Q: What does r2SCAN give for monoclinic KLaPdO3 (C2/m)?
A: The density ρ is 5.74 g/cc, the decomposition energy (negative if stable) is -15 meV per atom and the E_coh is 5.08 eV per atom.

Task: estimate the r2SCAN+rVV10 result for monoclinic LiSnBr3 (Cm).
Answer: density ρ 4.10 g/cc, decomposition energy (negative if stable) 52 meV per atom and E_coh 3.05 eV per atom

Q: What does r2SCAN give for monoclinic Cs4ThO4 (C2/m)?
A: The density ρ is 4.46 g/cc and the E_coh is 4.25 eV per atom.

Q: What does r2SCAN give for orthorhombic KTi3NbO9 (Pmn21)?
A: The density ρ is 3.86 g/cc, the decomposition energy (negative if stable) is 5 meV per atom and the E_coh is 6.48 eV per atom.

Task: estimate the r2SCAN+rVV10 result for monoclinic PbCN2 (P21/m).
Answer: density ρ 6.32 g/cc, decomposition energy (negative if stable) 65 meV per atom and E_coh 5.06 eV per atom
As measured, PbCN2 (Pnma) has a density of 6.6 g/cm³ (293 K).

Q: What does r2SCAN+rVV10 give for hexagonal CsHgAs (P63/mmc)?
A: The density ρ is 6.60 g/cc, the decomposition energy (negative if stable) is -15 meV per atom, the E_coh is 1.99 eV per atom and the density of states at the Fermi level is 0.03 per eV per atom.

Q: What does r2SCAN+D4 give for (C4H5O2N3)(NH3) (P1)?
A: The density ρ is 1.56 g/cc.

Task: estimate the r2SCAN result for Sr6Hg4Si (P4/mmm).
Answer: density ρ 6.25 g/cc, decomposition energy (negative if stable) 40 meV per atom, E_coh 2.08 eV per atom and density of states at the Fermi level 0.57 per eV per atom

Q: What does optB86b-vdW give for beta-GaO(OH)?
A: The density ρ is 5.30 g/cc and the decomposition energy (negative if stable) is 9 meV per atom.
As measured, GaO(OH) (phase not stated) has a density of 5.23 g/cm³ (orthorhombic).

Task: estimate the r2SCAN result for δ-TiH2 (Fm-3m).
Answer: density ρ 3.87 g/cc, decomposition energy (negative if stable) -60 meV per atom, E_coh 3.66 eV per atom and density of states at the Fermi level 0.50 per eV per atom
In experiments on it, the density is 3.752 g/cm³ (fcc). In experiments on TiH2 (phase not stated), the cohesive energy is 3.59 eV per atom.

Q: What does r2SCAN give for orthorhombic BiNbO4 (Cmcm)?
A: The density ρ is 7.54 g/cc and the E_coh is 5.61 eV per atom.
Experimentally, BiNbO4 (phase not stated) has a density of 7.297 g/cm³ (from XRD lattice parameters).

Q: What does r2SCAN+rVV10 give for LiBi (P4/mmm)?
A: The density ρ is 7.63 g/cc, the E_coh is 2.49 eV per atom and the density of states at the Fermi level is 0.305 per eV per atom.
As measured, LiBi (P4/mmm) has a density of 7.43 g/cm³ (tetragonal, X-ray).

Task: estimate the r2SCAN+rVV10 result for CsAgMoS4 (I-4).
Answer: density ρ 4.03 g/cc, decomposition energy (negative if stable) 44 meV per atom and E_coh 3.97 eV per atom

Q: What does r2SCAN+rVV10 give for bertrandite (Be4Si2O7(OH)2)?
A: The density ρ is 2.66 g/cc, the decomposition energy (negative if stable) is -5 meV per atom and the E_coh is 5.97 eV per atom.
As measured, Be4Si2O7(OH)2 (Cmc21) has a density of 2.61 g/cm³ (bertrandite).

Q: What does PBE give for cubic ScVPt (F-43m)?
A: The density ρ is 7.95 g/cc, the decomposition energy (negative if stable) is 500 meV per atom, the E_coh is 5.33 eV per atom and the density of states at the Fermi level is 0.99 per eV per atom.

Q: What does r2SCAN give for tetragonal Cu3Ga4Ge (I4/mcm)?
A: The density ρ is 7.40 g/cc, the decomposition energy (negative if stable) is 241 meV per atom, the E_coh is 3.22 eV per atom and the density of states at the Fermi level is 0.34 per eV per atom.

Task: estimate the r2SCAN+D4 result for LiIBr2 (P42/m).
Answer: density ρ 3.34 g/cc and decomposition energy (negative if stable) 64 meV per atom

Task: estimate the r2SCAN+rVV10 result for monoclinic NaClO2 (C2/c).
Answer: density ρ 2.64 g/cc, decomposition energy (negative if stable) 321 meV per atom and E_coh 2.82 eV per atom
Experiment gives NaClO2 (C2/c) a density of 2.468 g/cm³.

Q: What does r2SCAN give for BaMg2Si2 (I4/mmm)?
A: The density ρ is 3.37 g/cc, the E_coh is 3.36 eV per atom and the density of states at the Fermi level is 0.151 per eV per atom.

Q: What does r2SCAN give for Mn4FeNi (P4/mmm)?
A: The density ρ is 7.21 g/cc, the decomposition energy (negative if stable) is 18 meV per atom, the E_coh is 3.79 eV per atom and the density of states at the Fermi level is 0.68 per eV per atom.

Task: estimate the r2SCAN result for tetragonal AgHgPb4 (I422).
Answer: density ρ 11.41 g/cc, E_coh 2.40 eV per atom and density of states at the Fermi level 0.443 per eV per atom

Task: estimate the r2SCAN+rVV10 result for tetragonal TlBiS2 (I41/amd).
Answer: density ρ 7.62 g/cc, E_coh 3.14 eV per atom and density of states at the Fermi level 0.112 per eV per atom

Task: estimate the r2SCAN result for zinc-blende BeS (F-43m).
Answer: density ρ 2.35 g/cc, decomposition energy (negative if stable) -1225 meV per atom and E_coh 4.59 eV per atom
In experiments on it, the density is 2.36 g/cm³ (cubic, 298 K) and the cohesive energy is 824 kJ/mol (heats of formation).

Task: estimate the r2SCAN result for Ti2Ir2ZnSn2 (P-4m2).
Answer: density ρ 10.65 g/cc, decomposition energy (negative if stable) 39 meV per atom and E_coh 5.10 eV per atom